DFT results

monoclinic HfO2 [P21/c], Se on O's site, on the O site with 3 Hf neighbours at a mean 2.08 Å, net spin 0 μB at charge +6 and 1 μB at charge +5, in a metastable form at charge +5 by HISS (remark: it has rearranged away from the named sites; one charge is never the lowest (negative U); an unsure charge correction; such values missed their lab check) → Franck–Condon shift d$_{FC}$ in charge state +6, from the geometry of charge state +5 2.35 eV, Huang–Rhys factor in charge state +6, starting from the geometry of charge state +5 45, effective phonon energy at charge +6, +6/+5 configuration coordinate 49 meV, Franck–Condon shift d$_{FC}$ in charge state +5, from the geometry of charge state +6 1.55 eV, Huang–Rhys factor in charge state +5, starting from the geometry of charge state +6 57, effective phonon energy at charge +5, +6/+5 configuration coordinate 23 meV
amorphous InGaZnO4 of low density (5.53 g/cm³), O atom (bonded to 2 In and 1 Ga; 3.74 Å from the defect) at an O vacancy holding one H (charge +1; as H on metal; the missing O was bonded to 2 In and 1 Ga; nearest metals Ga at 2.0 Å, In at 2.1 Å, In at 2.7 Å, Ga at 3.0 Å and Zn at 3.3 Å) by HSE06 on r2SCAN geometries (remark: such values missed their lab check; a learned potential made the glass) → NQCC C_Q for ¹⁷O 4.08 MHz